DFT results

Calculations on an interstitial Cl atom in hexagonal MoP in No. 187 (lowest-energy site, Cl coordinated by 3 Mo and 6 P) with DFT (r2SCAN) yield a minimum Cl-Mo distance of 2.20 Å, a minimum Cl-P distance of 2.60 Å and a Cl offset from the nearest ideal Mo position of 1.87 Å.